{"formula": "Pt2HfO6", "sg": "P-31m", "xc": "r²SCAN", "mh* (ab plane) [m0]": 4.2, "hole effective mass along [001] [m0]": 2.6}
{"formula": "CsLiSnSe2", "sg": "C2/m", "xc": "r2SCAN+rVV10", "effective mass of holes at 5° to the a-axis [m0]": 0.66, "effective hole mass parallel to b [m0]": 3.0, "effective mass of holes at 5° to the ab-plane normal [m0]": 8.6}
{"formula": "Mg5Te4S", "sg": "I-4m2", "xc": "r2SCAN+rVV10", "mh* (ab plane) [m0]": 0.75, "hole effective mass along [001] [m0]": 3.3}
{"formula": "P2Se", "sg": "Cm", "xc": "r2SCAN+rVV10", "effective hole mass mh along the reciprocal axis a* [m0]": 0.36, "effective hole mass parallel to b [m0]": 1.3, "hole effective mass along [001] [m0]": 2.6}
{"formula": "C6H16AuBF4N4", "sg": "C2/c", "xc": "r2SCAN+rVV10", "hole effective mass along [001] [m0]": 0.25}
{"formula": "Ca6S5", "sg": "C2/m", "xc": "r2SCAN+rVV10", "mh* along [101] [m0]": 1.9, "mh* along [10−1] [m0]": 8.9, "effective hole mass parallel to b [m0]": 10}
{"formula": "RbMgInF6", "sg": "Imma", "xc": "r²SCAN", "hole effective mass along [100] [m0]": 3.0, "effective hole mass parallel to b [m0]": 13, "hole effective mass along [001] [m0]": 22}
{"formula": "C18H34N4O6", "sg": "P-1", "xc": "r2SCAN+rVV10", "mh* (30° from a*) [m0]": 15, "hole mass mh at 19° off the b-axis [m0]": 49}
{"formula": "AgIn5Se4S4", "sg": "P-42m", "xc": "r2SCAN+rVV10", "mh* (ab plane) [m0]": 0.80}
{"formula": "V3O4F2", "sg": "Pc", "xc": "r2SCAN+U", "hole effective mass mh* at 5° from [001] [m0]": 4.1, "effective hole mass parallel to b [m0]": 6.3, "mh* (5° from a*) [m0]": 11}
{"formula": "K3AgSe2", "sg": "R-3c", "xc": "r2SCAN+rVV10", "mh* (ab plane) [m0]": 9.9, "hole effective mass along [001] [m0]": 2.6}
{"formula": "K3IrF7", "sg": "Cm", "xc": "r²SCAN", "effective hole mass parallel to b [m0]": 41, "hole effective mass at 2° from [10−1] [m0]": 41}
{"formula": "TlYCrCl6", "sg": "C2", "xc": "r2SCAN+U+rVV10", "hole effective mass at 4° from [10−1] [m0]": 4.9, "effective hole mass parallel to b [m0]": 26}
{"formula": "FeH2C8O8F12", "sg": "P-1", "xc": "r2SCAN+U+rVV10", "hole effective mass along [100] [m0]": 31}
{"formula": "SrGe(AsO4)2", "sg": "C2/m", "xc": "r²SCAN", "effective hole mass parallel to b [m0]": 1.2, "hole effective mass at 15° from [10−1] [m0]": 1.9, "hole effective mass at 10° from [101] [m0]": 25}
{"formula": "CsBaSbF6", "sg": "P3", "xc": "r²SCAN", "hole effective mass along [001] [m0]": 3.4}